1. cassiterite (stannic oxide), Ru dopant on a Sn site, charge +1, spin 3/2, about D2h symmetry, nucleus: Ru with 6 O at 1.95 to 1.98 Å, part of the defect and with the most spin: r²SCAN on HSE06 geometries (remark: not checked against measurements) quadrupole coupling eQVzz/h of ¹⁰¹Ru 44.9 MHz
2. antiferrodistortive strontium titanium oxide, Ru dopant on a Ti site, charge +2, spin 1, about C1 symmetry, nucleus: Ru with 6 O at 1.86 to 1.97 Å, part of the defect and with the most spin: DD-PBE0 on HSE06 geometries (remark: not checked against measurements; some of the distortion may be the host's own) quadrupole coupling eQVzz/h of ¹⁰¹Ru -84.1 MHz